Simulation summary

An O atom (bonded to C, and to Zn of the surface) of intact adsorbed dicobalt hexacarbonyl tert-butylacetylene on clean amorphous InGaZnO4 surface (0.86 nm⁻² coverage) was studied in HSE06 ΔSCF on r2SCAN+rVV10 geometries (remark: not checked against measurements; one small patch, and a learned potential made the glass), where its core-level O 1s binding-energy shift (relative to O bonded to C in gaseous CCTBA) equals 0.11 eV.

Within HSE06 ΔSCF on r2SCAN+rVV10 geometries, an O atom (in a molecule with no bond to the surface; bonded to C; accepting 2 H bonds from O) of intact adsorbed acetone on α-cristobalite SiO2 (101) with silanol number α_OH = 4.9 nm⁻² (single silanols) (0.61 nm⁻² coverage) (remark: not checked against measurements) is found to have a core-level O 1s binding-energy shift (relative to O bonded to C in gaseous acetone) of 0.60 eV.